DFT results

Within r2SCAN, the AlOsRe(105) surface in I4mm is found to have a specific surface energy of 2.7 J m⁻². AsLa₂LiO₆ in P2/c was studied in r2SCAN, where its density ρ equals 5.41 g/cm³, its ΔE vs. competing phases equals 41 meV atom⁻¹ and its cohesive energy equals 5.75 eV atom⁻¹.